Simulation summary

rMS-RPBEl run on Sn₂Au₂Sr(100) surface (P4/nmm), 4.6 Å thick layer finished: work function φ = 3.3 eV
PBEsol run on Ni₈Pt₂FeMn₅ (P1̄) finished: mean separation ⟨d⟩ between manganese and its 12 closest neighbors = 2.548 angstrom